Calculated properties

When the 180° domain wall on (11-20) in wurtzite Al0.500Sc0.500N (the armchair inversion boundary, one random arrangement of 240 sites) is calculated with PBEsol on r2SCAN+rVV10 geometries (remark: not checked against measurements), the domain wall formation energy per unit area is 115 mJ/m².

We ran PBEsol on the 180° domain wall on (010) in polar orthorhombic (Pca21) ZrO2 (with the tetragonal pattern kept and the polar layers shifted by half a cell, at -3% biaxial strain across the polar axis) (remark: not checked against measurements) and found that its domain wall formation energy per unit area is 296.2 mJ/m², its coherent domain-wall motion barrier per step, with O kept in its cation tetrahedron is 21.0 mJ/m² and its difference in polarization between the two sides of the wall, O staying in its cation tetrahedron is 128.9 μC cm⁻².

We ran LDA on r2SCAN+rVV10 geometries on the (10-10) 180° domain wall in wurtzite Al0.083In0.917N (zigzag inversion domain boundary (IDB*), single random configuration of 216 sites) (remark: not checked against measurements) and found that its domain wall formation energy per unit area is 225 mJ/m² and its average domain wall migration barrier per unit area for a one-step advance of a flat wall is 409 mJ/m².

When the (31-40) 180° domain wall in wurtzite ZnS (array of kinks spaced 3.5 cells apart on an IDB*, wall moves as the kinks move, +2% equibiaxial strain in the (0001) plane) is calculated with r2SCAN+rVV10 (remark: not checked against measurements), the domain wall formation energy per unit area is 160.7 mJ/m², the ΔE‡ for a one-step displacement of the whole domain wall, per wall area is 56.6 mJ/m², the electric field that suppresses the barrier to collective motion of the entire domain wall at 0 K is 20 MV/cm and the change in polarization across the domain wall is 122.0 μC cm⁻².